Computed values

crystal  symmetry  functional  result
GdScGeH  I4/mmm  r2SCAN  largest spin moment within a sphere 6.93 μB
orthorhombic NbCrRu  Amm2  r2SCAN  largest spin moment within a sphere 1.66 μB
tetragonal CoCrSrP2  I-4m2, no. 119  r2SCAN  largest spin moment within a sphere 2.34 μB
tetragonal Ba$_{8}$Al  I4/mmm  r2SCAN  largest spin moment within a sphere 0.12 μB; mean spin splitting in the top 1 eV of filled states 0.044 eV; mean spin splitting in the bottom 1 eV of empty states 0.043 eV; best other order less best altermagnet -15 meV per magnetic atom